Mn diffusion in bulk Cu | RPBE (remark: the same calculation in r2SCAN missed its lab check) | energy barrier for migration of the pair formed by Mn on a Cu site and a Cu vacancy 0.65 eV
migration of manganese in the plane of the coincidence interface between Cu(111) and the N-terminated (111) face of TiN, matched at 4:3 surface cells, rotated by 30°, TiN strained by -2.4% and -2.4% | RPBE (remark: the same calculation in r2SCAN missed its lab check; an idealized interface) | Em of the Mn–vacancy complex on Cu sites, ∥ [1̄01] 0.80 eV | Em of the Mn–vacancy complex on Cu sites, ∥ [12̄1] 0.80 eV